DFT results

r2SCAN+rVV10 gives the reaction C=C + NH3 → C(NH2)-CH of one molecule with one C=C bond in hydrogenated amorphous carbon (a-C:H) with 36% H (modelled as C96H54) (at one 1.35 Å bond picked for a low transition state and for a low product, with the attacked C bonded to 1 H and 2 C, and the double bond's other C to 1 H and 2 C at angles of 118° and 126° to the bond, in the product) (remark: the glass is a bond-switching model) a Bader charge on the attacked C atom of 0.41 e, a Bader atomic charge of the other C in the double bond of 0.01 e, a Bader effective charge of the N atom originating from the molecule of -1.15 e and a transferred-H Bader charge of -0.02 e.